DFT results

## SrRuIrSi2 (I-4m2)
r2SCAN meta-GGA results
unit-cell edge length a: 4.184 Å
c-axis lattice parameter: 10.32 Å
mass per unit volume: 8.033 g/cm³
average nearest-neighbor distance ⟨dNN⟩: 2.560 Å

## Sn2Ge3Si3 (R3m)
r2SCAN meta-GGA results
unit-cell edge length a: 4.108 Å
c-axis lattice parameter: 40.42 Å
mass per unit volume: 4.549 g/cm³
average nearest-neighbor distance ⟨dNN⟩: 2.460 Å

## CaMg2Pt2 (I4/mmm, tetragonal)
r2SCAN meta-GGA results
unit-cell edge length a: 4.159 Å
c-axis lattice parameter: 11.83 Å
mass per unit volume: 7.771 g/cm³
average nearest-neighbor distance ⟨dNN⟩: 2.745 Å
average distance between Pt and its 5 nearest neighbours: 2.648 Å

## Be2Sn2PAs3 (C2, monoclinic), +3% biaxial strain parallel to (001)
HSE06 hybrid DFT results
unit-cell edge length a: 12.82 Å
unit cell dimension b: 5.716 Å
c-axis lattice parameter: 5.468 Å
mass per unit volume: 4.744 g/cm³
average nearest-neighbor distance ⟨dNN⟩: 2.340 Å
shortest bond length from Be to its first coordination sphere: 2.242 Å